Computed values

atomic N adsorbed on bare Pt(111), coverage 0.94 per nm² by RPA@PBEsol//r2SCAN+rVV10 -> adsorption energy (negative if bound) -4.24 eV
surface step Al(CH3)2ClF* + TiF3* → Ti(CH3)F3* + Al(CH3)ClF* on the aluminum-terminated (110) face of Al3Ti by rev-vdW-DF2 (remark: this method puts whole depositions too far uphill) -> reaction energy E_rxn, non-interacting separate adsorbates -0.73 eV
(10-10) 180° domain wall in wurtzite AgI, IDB* (zigzag) inversion domain wall, biaxial strain -3% normal to the polar axis by r²SCAN (remark: not checked against measurements) -> change in polarization across the domain wall 48.8 μC cm⁻²
interstitial hydrogen in amorphous gallium zinc oxide (Ga:Zn = 5:1), structure 3, 174 atoms per cell by DD-PBE0 + transition-state theory with r2SCAN prefactors (remark: a learned potential made the glass; the activation energy is too high, to judge by measurements) -> log10 of the defect diffusivity in cm²/s, charge +1, 100 °C -20.2, log10 of the defect diffusivity in cm²/s, charge +1, 200 °C -16.1, log10 of the defect diffusivity in cm²/s, charge +1, 300 °C -13.5, log10 of the defect diffusivity in cm²/s, charge +1, 400 °C -11.6
3C-SiC (space group F-43m) doped with 1.8×10²¹ cm⁻³ Bi occupying 3.7% of the Si sites, periodic charge-neutral doping, pristine r2SCAN lattice constants, SOC not included by HSE06 on r2SCAN geometries (remark: not checked against measurements) -> EV(doped) − EV(undoped) with the host cores aligned -0.047 eV, Bloch character retained by the valence band edge 94 %, proportion of the VBM wavefunction residing on Bi 3.2 %, ΔEC on doping (host-core aligned) -0.116 eV, remaining spectral weight at the bottom of the conduction band 97 %, atom-projected weight of Bi at the conduction band edge EC 6.1 %
wurtzite-type CoO(0001) surface with a bridging OH coverage of 5.7 nm⁻² (model of the native oxide of Co), reaction RuCp2 → C10H9Ru* + H* (by C-H scission, and then H2O leaves to the gas, taking the surface's OH with it; RuCp2 = bis(cyclopentadienyl)ruthenium), in-plane cell area 1.40 nm², pressure of the gas 10 Pa by transition-state theory on optB88-vdW//r2SCAN+rVV10 (remark: r2SCAN+rVV10 missed its lab check on sticking probabilities; a higher saddle may lie on the way; an unconfirmed saddle; from a constrained structure, not a true saddle; this method nearly closes the oxide's gap) -> Arrhenius Ea of the reaction from the adsorbed state at 250 °C 0.62 eV, log10 of the surface reaction rate constant relative to the adsorbed state, k in s⁻¹, T = 250 °C 6.7, log10 of the rate constant of the reverse reaction in s⁻¹ at 250 °C 8.9, base-10 logarithm of the reactive sticking coefficient, 250 °C -3.4
single gas-phase pair of neutral Nb and Ba atoms, most stable electronic state found, E = 0 for the dissociated atoms by scalar-relativistic PBE0 (remark: not checked against measurements) -> V(r = 2.4 Å) -0.744 eV, V(r = 2.6 Å) -1.219 eV
single gas-phase pair of neutral O and Xe atoms, most stable electronic state found within the spin-unrestricted approach by scalar-relativistic r2SCAN -> expectation value of the total spin-squared operator S² at r = 1.1 Å 0.00, expectation value of the total spin-squared operator S² at r = 1.2 Å 0.00, expectation value of the total spin-squared operator S² at r = 1.3 Å 0.00, expectation value of the total spin-squared operator S² at r = 1.4 Å 0.00, expectation value of the total spin-squared operator S² at r = 1.5 Å 0.00, expectation value of the total spin-squared operator S² at r = 1.6 Å 0.00
MoOI4* → MoI4* + O* on Mo(321) by harmonic transition-state theory on r2SCAN+rVV10//rev-vdW-DF2 (remark: the same calculation in rev-vdW-DF2 missed its lab check on barriers; only an estimate, as no saddle converged; further bonds break past the saddle) -> base-10 logarithm of the forward reaction rate constant in s⁻¹ at 200 °C 11.3, base-10 logarithm of the forward reaction rate constant in s⁻¹ at 300 °C 11.5, base-10 logarithm of the forward reaction rate constant in s⁻¹ at 400 °C 11.7, log10 of the backward rate constant in site⁻¹ s⁻¹ at 300 °C and unit coverages 9.0, common logarithm of the reaction probability per molecule striking the surface from the gas at 300 °C 0.0
Ba-doped SrTiO3 perovskite (4 Ba replacing Sr per 8 f.u.), one quasi-random cell, (001) film clamped to the lattice of SrRuO3, space group P42mc, pseudocubic axes a ≤ b, single domain at 0 K and fixed strain by r2SCAN+rVV10 with PBEsol's Born charges and ε∞ (remark: this method missed its lab check; for one orientation of the dopants; the cell is polar, so this may be a frozen ferroelectric's response; omits the quantum motion that keeps real SrTiO3 non-polar) -> mean zero-frequency dielectric permittivity ε(0) 296, static dielectric constant perpendicular to the film 37.9, εs along a 425, static dielectric constant along b 425, zero-frequency relative permittivity for E ∥ c 37.9
amorphous SiO2 with 4.1 OH per nm², tricarbonyl(cycloheptatriene)molybdenum adsorbed on a full inhibitor layer of butylphosphonic acid (bound by BuPO3H2 + OH* → PC4H10O3* + H2O; 3.4 per nm²), less one molecule per cell,, 1.45 nm² cell, gas at 10 Pa by transition-state theory on rev-vdW-DF2//r2SCAN+rVV10 (remark: not checked against measurements; one patch of a glass that a learned potential made; the slab has a lower form; with estimated vibrations) -> log10 of the equilibrium fractional coverage by the intact molecule at 250 °C, ignoring reactions -9.3
gaseous RhCl(CO)2, partial pressure 10 Pa in 100 Pa of N2 by ωB97M(2)//PBE0-D3(BJ) (remark: not checked against measurements) -> log10 of the monomeric fraction of all formula units in equilibrium at 100 °C -11.4, log10 of the monomeric fraction of all formula units in equilibrium at 200 °C -7.5, log10 of the monomeric fraction of all formula units in equilibrium at 300 °C -4.9, log10 of the monomeric fraction of all formula units in equilibrium at 400 °C -3.1
zinc-blende GaSb (space group F-43m), Mo on Ga's site by r2SCAN+rVV10 (remark: the spin is unsure) -> unpaired electron number in the q = +1 state 2, unpaired electron number in the q = 0 state 3, local magnetic moment on the Mo atom in charge state +1, within its PAW sphere 1.90 μ_B, local magnetic moment on the Mo atom in charge state 0, within its PAW sphere 2.35 μ_B
an O vacancy in amorphous In-Ga oxide (In:Ga = 1:2), 180-atom sample no. 2, Fermi level at the conduction band minimum, against ½O2 by DD-PBE0 (remark: a learned potential made the glass; not checked against measurements; corrected for the glass's own relaxation) -> min. E_f over sites (charge state +2) 3.46 eV
(100)-(2×1) Si0.5Ge0.5 with one F on each dimer atom, etch step F2(g) → F (on a further Si) + F (on its neighbour Ge and a further Si), with the surface's Ge-Si parted (the first reaction of F2 near the Ge-Ge back bond of (*Ge)GeF3; once the site has reacted with 2 F2), simulation cell with a 1.22 nm² cross-section parallel to the surface by rev-vdW-DF2//r2SCAN+rVV10 (remark: not checked against measurements; one random arrangement of the alloy) -> ΔE_ads before reaction (negative if bound) -0.09 eV, reaction energy from the separated reactants to the product -5.65 eV
the reaction Ti(CH3)I3* → TiI3* + CH3* on Al-terminated γ-TiAl(110) by r2SCAN+rVV10//rev-vdW-DF2 (remark: the same calculation in rev-vdW-DF2 missed its lab check; the energy of spin polarization is rev-vdW-DF2's; the slab's lower magnetic state isn't used) -> intrinsic activation energy of the surface step, from the adsorbed reactant 0.57 eV
single gas-phase pair of neutral Pd and Au atoms, most stable electronic state found by scalar-relativistic r2SCAN -> energy of the HOMO with the atoms 1.5 Å apart -4.39 eV, energy of the HOMO with the atoms 1.6 Å apart -4.53 eV, energy of the HOMO with the atoms 1.8 Å apart -4.82 eV, energy of the HOMO with the atoms 2 Å apart -5.22 eV, energy of the HOMO with the atoms 2.2 Å apart -5.55 eV, energy of the HOMO with the atoms 2.4 Å apart -5.72 eV
V_O in amorphous In-Ga-Zn-O (In:Ga:Zn = 4:1:1 at. ratio), structure 7, 174 atoms per cell, EF = EC, μ = ½E(O2) by r²SCAN (remark: a learned potential made the glass; not checked against measurements; corrected for the glass's own relaxation) -> min. E_f over sites (charge state 0) 2.77 eV
amorphous 3:1:1 indium-gallium-zinc oxide, In atom (bonded to 5 O; 3.90 Å from the defect) at interstitial H (charge -1; as H on metal; nearest metals In at 1.8 Å, Ga at 1.9 Å, In at 2.8 Å, In at 3.0 Å and In at 3.2 Å) by LAK on r2SCAN geometries (remark: such values missed their lab check, which had only other elements; a learned potential made the glass; usually not the lowest form at this charge; the sign means little, as η is near 1) -> quadrupole coupling constant C_Q of ¹¹⁵In -190 MHz
hexafluoroacetylacetone (enol) adsorbed on bare rutile TiO2(110), non-dissociative adsorption, θ = 0.87 nm⁻² by ωB97M-V//r2SCAN+rVV10 (remark: not checked against measurements; depends on the slab's thickness; at best metastable, as a reacted form is lower in r2SCAN+rVV10) -> adsorption energy (negative if bound) -1.98 eV
BaSnO3 perovskite, (110) film, -2% epitaxial strain, Imma phase by LDA (remark: not checked against measurements; functionals give different space groups) -> elastic strain energy relative to the stress-free state 54.9 meV per formula unit, average in-plane normal stress (positive in tension) -6.7 GPa
SrHg (space group Pm-3m) by GGA-PBEsol -> unit-cell parameter a 3.920 Å; vs observed: a = 3.93 Å (CsCl type)
polar orthorhombic (Pca21) ZrO2 with Mg on 3.12% of the cation sites and Mo on 3.12% of the cation sites, stress-free, one quasi-random Zr30MgMoO64 cell by HSE (remark: not checked against measurements) -> average ion-clamped dielectric constant ε∞ 4.68
one H2S molecule on free-standing monolayer h-BN with a triangular nine-atom hole (six B and three N) whose 9 rim atoms each carry one H by RPBE-D3(0) on r2SCAN+rVV10 geometries (remark: r2SCAN+rVV10 missed its lab check on the few such cases measured) -> physisorption energy (negative if bound) -0.360 eV